DFT results

| formula | space group | functional | result |
|---|---|---|---|
| ZnAl5 | Amm2 | r²SCAN | ⟨q_Bader⟩(Zn) -0.48 e; ⟨q_Bader⟩(Al) 0.10 e |
| TiPd2Bi | P4/mmm, tetragonal | r²SCAN | ⟨q_Bader⟩(Ti) 1.54 e; ⟨q_Bader⟩(Pd) -0.83 e; ⟨q_Bader⟩(Bi) 0.13 e |
| Ba2BiAlO6 | Fm-3m, cubic | r²SCAN | ⟨q_Bader⟩(Ba) 1.58 e; ⟨q_Bader⟩(Bi) 2.59 e; ⟨q_Bader⟩(Al) 2.59 e; ⟨q_Bader⟩(O) -1.39 e |
| KZrF5 | P-1, triclinic | r²SCAN | ⟨q_Bader⟩(K) 0.92 e; ⟨q_Bader⟩(Zr) 2.89 e; ⟨q_Bader⟩(F) -0.76 e |
| LiCd4F10 | C2/m, monoclinic | r²SCAN | ⟨q_Bader⟩(Li) 0.93 e; ⟨q_Bader⟩(Cd) 1.54 e; ⟨q_Bader⟩(F) -0.71 e |
| Sn2PO4 | C2, monoclinic | r²SCAN+rVV10 | ⟨q_Bader⟩(Sn) 1.12 e; ⟨q_Bader⟩(P) 3.86 e; ⟨q_Bader⟩(O) -1.52 e |
| Cs2AgCrI6 | Fm-3m, cubic | r²SCAN+U+rVV10 | ⟨q_Bader⟩(Cs) 0.83 e; ⟨q_Bader⟩(Ag) 0.45 e; ⟨q_Bader⟩(Cr) 1.24 e; ⟨q_Bader⟩(I) -0.56 e |
| KZnMnBr5 | C2/c, monoclinic | r²SCAN+U+rVV10 | ⟨q_Bader⟩(K) 0.86 e; ⟨q_Bader⟩(Zn) 1.03 e; ⟨q_Bader⟩(Mn) 1.37 e; ⟨q_Bader⟩(Br) -0.65 e |
| Mg6FeGa2 | P-62m, hexagonal | r²SCAN | ⟨q_Bader⟩(Mg) 1.41 e; ⟨q_Bader⟩(Fe) -3.59 e; ⟨q_Bader⟩(Ga) -2.45 e |
| CrMnB4 | Immm, orthorhombic | r²SCAN | ⟨q_Bader⟩(Cr) 1.13 e; ⟨q_Bader⟩(Mn) 1.03 e; ⟨q_Bader⟩(B) -0.54 e |
| Sc6Mg2Fe | Amm2, orthorhombic | r²SCAN | ⟨q_Bader⟩(Sc) 0.90 e; ⟨q_Bader⟩(Mg) -1.23 e; ⟨q_Bader⟩(Fe) -2.95 e |
| C5H7ClN2NiO4 | Pna21 | r²SCAN+rVV10 | ⟨q_Bader⟩(Ni) 1.31 e; ⟨q_Bader⟩(C) 0.81 e; ⟨q_Bader⟩(O) -1.24 e; ⟨q_Bader⟩(N) -1.30 e; ⟨q_Bader⟩(H) 0.41 e; ⟨q_Bader⟩(Cl) -0.71 e |
| Ba4Pd2Bi5 | P2/m, monoclinic | r²SCAN+rVV10 | ⟨q_Bader⟩(Ba) 1.27 e; ⟨q_Bader⟩(Pd) -0.80 e; ⟨q_Bader⟩(Bi) -0.70 e |
| NiBi2 | Pnma | r²SCAN+rVV10 | ⟨q_Bader⟩(Ni) -0.29 e; ⟨q_Bader⟩(Bi) 0.14 e |
| LiBa4AuO6 | Cmcm | r²SCAN | ⟨q_Bader⟩(Li) 0.89 e; ⟨q_Bader⟩(Ba) 1.51 e; ⟨q_Bader⟩(Au) 0.94 e; ⟨q_Bader⟩(O) -1.31 e |
| YFeAl3 | Pnma, orthorhombic | r²SCAN | ⟨q_Bader⟩(Y) 1.49 e; ⟨q_Bader⟩(Fe) -3.33 e; ⟨q_Bader⟩(Al) 0.61 e |
| LaNi5Al7 | Imm2, orthorhombic | r²SCAN | ⟨q_Bader⟩(La) 1.22 e; ⟨q_Bader⟩(Ni) -1.62 e; ⟨q_Bader⟩(Al) 0.98 e |
| WNi6Cu | P4/mmm, tetragonal | r²SCAN | ⟨q_Bader⟩(W) 0.88 e; ⟨q_Bader⟩(Ni) -0.15 e; ⟨q_Bader⟩(Cu) 0.02 e |
| Zr8C3N3S2 | P-3m1, trigonal | r²SCAN | ⟨q_Bader⟩(Zr) 1.88 e; ⟨q_Bader⟩(C) -2.08 e; ⟨q_Bader⟩(N) -1.98 e; ⟨q_Bader⟩(S) -1.42 e |
| Y6Au2Al | Immm | r²SCAN | ⟨q_Bader⟩(Y) 1.18 e; ⟨q_Bader⟩(Au) -2.36 e; ⟨q_Bader⟩(Al) -2.34 e |
| ZrTaCo2Ir2Zn2 | P-4m2, tetragonal | r²SCAN | ⟨q_Bader⟩(Zr) 1.65 e; ⟨q_Bader⟩(Ta) 1.46 e; ⟨q_Bader⟩(Co) -0.22 e; ⟨q_Bader⟩(Ir) -1.61 e; ⟨q_Bader⟩(Zn) 0.28 e |
| CsLiCd2Cl6 | C2/c, monoclinic | r²SCAN+rVV10 | ⟨q_Bader⟩(Cs) 0.88 e; ⟨q_Bader⟩(Li) 0.90 e; ⟨q_Bader⟩(Cd) 1.21 e; ⟨q_Bader⟩(Cl) -0.70 e |
| C8H12IN3 | P-1, triclinic | r²SCAN+rVV10 | ⟨q_Bader⟩(C) 0.45 e; ⟨q_Bader⟩(H) 0.10 e; ⟨q_Bader⟩(N) -1.34 e; ⟨q_Bader⟩(I) -0.75 e |
| Sr6As2PSe | P21/c, monoclinic | r²SCAN+rVV10 | ⟨q_Bader⟩(Sr) 1.36 e; ⟨q_Bader⟩(As) -2.17 e; ⟨q_Bader⟩(P) -2.16 e; ⟨q_Bader⟩(Se) -1.66 e |
| VRh2Cu | P4/mmm, tetragonal | r²SCAN | ⟨q_Bader⟩(V) 1.26 e; ⟨q_Bader⟩(Rh) -0.63 e; ⟨q_Bader⟩(Cu) 0.00 e |
| CrMnFeSi | F-43m, cubic | r²SCAN | ⟨q_Bader⟩(Cr) 0.68 e; ⟨q_Bader⟩(Mn) -0.12 e; ⟨q_Bader⟩(Fe) -0.39 e; ⟨q_Bader⟩(Si) -0.17 e |
| Mg6CdIn | P-6m2 | r²SCAN | ⟨q_Bader⟩(Mg) 1.18 e; ⟨q_Bader⟩(Cd) -3.56 e; ⟨q_Bader⟩(In) -3.52 e |
| MgO | P63mc, hexagonal | r²SCAN | ⟨q_Bader⟩(Mg) 1.73 e; ⟨q_Bader⟩(O) -1.73 e |
| C14H17NO3 | Cc, monoclinic | r²SCAN+rVV10 | ⟨q_Bader⟩(C) 0.22 e; ⟨q_Bader⟩(H) 0.11 e; ⟨q_Bader⟩(O) -1.23 e; ⟨q_Bader⟩(N) -1.32 e |
| Nb6Mo5Ru | Immm | r²SCAN | ⟨q_Bader⟩(Nb) 0.69 e; ⟨q_Bader⟩(Mo) -0.56 e; ⟨q_Bader⟩(Ru) -1.34 e |
| Tl6IBr3F2 | C2/m, monoclinic | r²SCAN+rVV10 | ⟨q_Bader⟩(Tl) 0.68 e; ⟨q_Bader⟩(I) -0.54 e; ⟨q_Bader⟩(Br) -0.64 e; ⟨q_Bader⟩(F) -0.81 e |
| Zr4Mo2In3C3 | C2/c, monoclinic | r²SCAN | ⟨q_Bader⟩(Zr) 1.60 e; ⟨q_Bader⟩(Mo) 0.67 e; ⟨q_Bader⟩(In) -0.68 e; ⟨q_Bader⟩(C) -1.90 e |